Sc₂HfSe₄ [Cmmm]; DFT (r2SCAN); formation energy from the elements -1.8 eV per atom
TiW2Si6 [C222], (111) surface; DFT (r2SCAN); surface energy σ 2.0 J m⁻²
Ruddlesden–Popper Sr₃Ti₂O₇; hybrid DFT (HSE06); magnetic moment 0.0 Bohr magnetons per atom
Ru₄Rh₅ [I4/mmm]; DFT (r2SCAN); K0 303 GPa